DFT results

crystal	symmetry	system	method	remark	result
tetragonal Ti<sub>3</sub>Rh<sub>2</sub>Ag	#123	-	rev-vdW-DF2	-	spin polarization around the Fermi energy 3.32 %; max. atomic spin moment m<sub>s</sub> 0.353 μB
hexagonal RhPd	#187	lattice parameters set to PtPd values	DFT (r2SCAN)	-	spin polarization around the Fermi energy -44.92 %; max. atomic spin moment m<sub>s</sub> 1.298 μB
TiFeCoSi	F-43m	-0.75% biaxial strain in the (001) plane	DFT (LDA)	doubtful: the smearing may have much effect on the result	spin polarization around the Fermi energy 52.10 %; max. atomic spin moment m<sub>s</sub> 0.518 μB
trigonal CrFe<sub>2</sub>Ir<sub>9</sub>	#164	-	DFT-PBEsol	-	spin polarization around the Fermi energy 15.10 %; shear modulus (VRH average) 207.9 GPa; modulus of elasticity (Hill average) 491.8 GPa; highest Γ-point phonon frequency of the simulation cell 234.3 1/cm; max. atomic spin moment m<sub>s</sub> 2.383 μB; ν<sub>H</sub> 0.182
trigonal Au<sub>2</sub>CrO<sub>2</sub>	#164	(0001) biaxial strain, ε = -0.5%	DFT (r2SCAN)	-	spin polarization around the Fermi energy 85.90 %; max. atomic spin moment m<sub>s</sub> 2.403 μB; ΔE vs. the undeformed cell 0.628 meV/atom; avg. in-plane stress (+ = tension) -1.527 GPa
hexagonal Ta<sub>2</sub>Ti<sub>3</sub>N<sub>5</sub>	#187	lattice parameters set to Ta<sub>2</sub>W<sub>3</sub>N<sub>5</sub> values	DFT-PBEsol	-	spin polarization around the Fermi energy -4.00 %; max. atomic spin moment m<sub>s</sub> 0.351 μB
rhombohedral CaCuF<sub>6</sub>	#148	(0001) biaxial strain, ε<sub>∥</sub> = +1.6%, ε<sub>⊥</sub> = 0	r²SCAN+D3(BJ)-ATM	-	spin polarization around the Fermi energy 100 %; max. atomic spin moment m<sub>s</sub> 0.656 μB; ΔE vs. the undeformed cell 1.387 meV/atom; avg. in-plane stress (+ = tension) 0.850 GPa
cubic Cr<sub>3</sub>Al	#225	lattice parameters set to Co<sub>3</sub>Al values	DFT-PBEsol	doubtful	spin polarization around the Fermi energy -20.40 %
rhombohedral BaIr	#166	at a pressure of 4 GPa	hybrid DFT (HSE06)	doubtful	spin polarization around the Fermi energy -27.82 %
orthorhombic Ba<sub>2</sub>FeO<sub>3</sub>	#71	-	DFT-PBEsol	-	spin polarization around the Fermi energy -62.03 %; shear modulus (VRH average) 41.96 GPa; modulus of elasticity (Hill average) 109.8 GPa; max. atomic spin moment m<sub>s</sub> 2.341 μB; ν<sub>H</sub> 0.308; polycrystalline longitudinal sound velocity 4.870 km/s
NdRh2Pt3	Cmmm, orthorhombic	-	DFT (r2SCAN)	-	spin polarization around the Fermi energy 40.26 %; max. atomic spin moment m<sub>s</sub> 3.228 μB
cubic Ni<sub>7</sub>Ag	#225	lattice parameters set to Pd<sub>7</sub>Ag values	DFT (LDA)	-	spin polarization around the Fermi energy -83.42 %; max. atomic spin moment m<sub>s</sub> 0.718 μB